| Crystal | Space group | Theory | Result |
|---|---|---|---|
| monoclinic AmNa3I6 | C2 | r2SCAN+rVV10 | electron effective mass along a direction 8° from [101] 5.7 m0; electron mass parallel to the b-axis 23 m0 |
| CsK2Bi2Br9 | P321 | r2SCAN+rVV10 | effective mass of electrons in the (001) plane 0.42 m0; effective mass of electrons along the crystallographic c axis 0.48 m0 |
| monoclinic MoCaO3 | P2_1/c | r2SCAN+U | electron effective mass at 16° from the a axis 1.9 m0; electron mass 16° off the ab-plane normal 2.6 m0; electron mass parallel to the b-axis 3.0 m0 |
| orthorhombic Sr3Tl2O6 | Pbam | r²SCAN | electron mass parallel to the b-axis 0.31 m0; effective mass of electrons along the crystallographic c axis 0.38 m0; electron effective mass along a 0.46 m0 |